Calculations on NbTe8VW2 (space group Imm2, orthorhombic) with r²SCAN yield a net magnetic moment of 0.16 μB/atom.

With SOGGA11, we obtain for As4BeGe2Mg (space group I-4, tetragonal) a lowest optical phonon at the zone centre (negative if imaginary) of 49.87 cm⁻¹.

Calculations on As4CdPb2Zn (space group I-4, tetragonal) (on the lattice of MgZnPb2As4) with HSE06 yield a calculated band gap of 0.00 eV.

Calculations on PtAg3 (space group Pm-3m) (+2% uniaxial strain along [001]) with PBEsol (remark: without LO-TO splitting) yield a highest zone-center phonon frequency of 188 cm-1.

Calculations on CsRbCa2P2 (space group P4mm) with TASK yield a mean electron effective mass of 0.86 m_e.

With PBEsol, we obtain for Al2CrN3 (space group C2/m, monoclinic) a net magnetic moment of 0.00 μB/atom.

Calculations on LaMg (space group Cmcm) (on the lattice of LaIn) with SG4 yield a lowest optical phonon at the zone centre (negative if imaginary) of 49.11 cm⁻¹.

With B3LYP, we obtain for CdIn2O6Si (space group R3, rhombohedral) (+0.75% biaxial strain in the (0001) plane) a calculated band gap of 3.32 eV.

With LDA, we obtain for AuBa2FO2 (space group R-3m, rhombohedral) a calculated smallest direct gap of 2.151 eV.

Calculations on CdMg2O4Zn (space group P-4m2, tetragonal) with optPBE-vdW yield a mean electron effective mass of 0.26 m_e.

Calculations on Cl3Cs (space group R-3m, rhombohedral) (on the lattice of CsBr3) with HISS yield a calculated band gap of 4.77 eV.

With PBEsol, we obtain for GeO8SiZr2 (space group I-4m2, tetragonal) (+1% biaxial strain in the (110) plane) a volume of 11.4 Å³/atom.

With PBEsol, we obtain for C6NbTa4Ti (space group C2/m, monoclinic) a bulk modulus of 327 GPa.

With r²SCAN, we obtain for Cd5MgS4SeTe (space group Pm, monoclinic) a hole mass (harmonic mean over directions) of 0.454 m_e, a highest zone-centre vibration of the computed cell of 330.2 cm⁻¹ and an energy of mixing from Cd5MgS4Se2 and Cd5MgS4Te2 in the Pmm2 structure of 0.645 meV/atom.

Calculations on Mg5Pd (space group P4/mmm, tetragonal) with MS-B86bl yield a density of states within about 0.2 eV of the Fermi level of 0.345 states/eV per atom.

With PBEsol, we obtain for Al2As2GaSb (space group I-4m2, tetragonal) (at 1.5 GPa) a lowest optical phonon at the zone centre (negative if imaginary) of 61.16 cm⁻¹, a mean lattice thermal conductivity at 300 K of 26.36 W/(m K), a lattice thermal conductivity across the c axis at 300 K of 28.84 W/(m K) and a mean lattice thermal conductivity at 300 K with a single isotope of each element of 26.70 W/(m K).

With HSE06, we obtain for CoFeP2Pd2 (space group P-4m2, tetragonal) a density of states within about 0.4 eV of the Fermi level of 0.327 states/eV per atom.

With LDA, we obtain for B2O5SrZn (space group C2, monoclinic) (remark: doubtful: it includes the strain energy of another functional's geometry) a formation energy of -2.69 eV/atom.

With PBEsol, we obtain for V2S5 (space group C2/c) a lowest optical phonon at the zone centre (negative if imaginary) of 91.07 cm⁻¹.

With PBEsol, we obtain for Ag2CaGe2 (space group I4/mmm, tetragonal) (on the lattice of CaNi2Ge2) a resistivity from phonons at 300 K (in the basal plane) of 7.942 μΩ cm, a resistivity from phonons at 300 K (along c) of 5.411 μΩ cm, an electron-phonon coupling constant λ of 0.215 and an electrons' mean free path at 300 K of 20.15 nm.

With LDA (VWN), we obtain for SSe3TaW (space group Pm, monoclinic) (-1.5% biaxial strain in the (001) plane) a density of states within about 0.2 eV of the Fermi level of 0.558 states/eV per atom.

Calculations on NiSi2V2 (space group Immm, orthorhombic) with SevenNet-0 (machine-learned potential) yield a shear modulus (Hill average) of 71.76 GPa, a Young's modulus (Hill average) of 190.8 GPa, a Poisson's ratio (Hill average) of 0.330, a longitudinal speed of sound in a polycrystal of 7.060 km/s, a transverse speed of sound in a polycrystal of 3.558 km/s and an elastic Debye temperature of 509.1 K.

Calculations on LuNaO2 (space group P6_3/mmc, hexagonal) with MACE-MPA-0 (machine-learned potential) yield a formation energy of -3.01 eV/atom.

With HSE06, we obtain for GaN (remark: doubtful: it includes the strain energy of another functional's geometry) a formation energy of -0.60 eV/atom. As measured, it has a formation enthalpy of -37.7 kcal/mol (N2 equilibrium pressure).